Compound  Space group  Theory  Remark  Density of states within about 0.2 eV of the Fermi level [states/eV per atom]
Ru3Sb  P63/mmc  r2SCAN+D3(BJ)+SOC  -  1.490
Mg2Sc6NO  Fm-3m  HSE06  doubtful: the average over energy may be far from the value at the Fermi level itself, and can even change the other way  0.297